Computed values

Calculations on Ca2LaTaO6 (R-3) (+1.6% biaxial strain in the (0001) plane, other dimensions held) with DFT-PBEsol yield a lowest ω_opt(Γ) (< 0 if imaginary) of 118.2 1/cm, a one-third of the trace of the high-frequency dielectric tensor of 4.420, a long-wavelength index of refraction (isotropic average) of 2.102 and a birefringence (n_e − n_o) of -0.007.